Calculated properties

With HSE06//r2SCAN+rVV10, we obtain for the removal of one surface atom as GaF3(g) on rearranged form of amorphous InGaZnO4 with OH, after replacing 3.4 OH per nm² by F (1.16 nm² cell) (remark: not checked against measurements; an upper bound; one patch of a glass that a learned potential made) a ΔE_removal at the most favorable site found, with any ligands drawn from the surface of 5.82 eV. Calculations on the reaction O-H* + Mo(NtBu)2(NMe2)2 → O-Mo(NtBu)(NHtBu)(NMe2)2* (addition across a double bond) on α-cristobalite SiO2(101) with 4.9 single silanols per nm² (1.63 nm² cell) with r2SCAN+rVV10 yield a transition-state interatomic distance of the H–N bond made in the reaction of 1.24 Å, a transition-state interatomic distance of the Mo–O bond made in the reaction of 2.62 Å, a d(O–H) at the TS (bond cleaved) of 1.24 Å and a lower limit of the transition-state imaginary frequency of 889 cm⁻¹.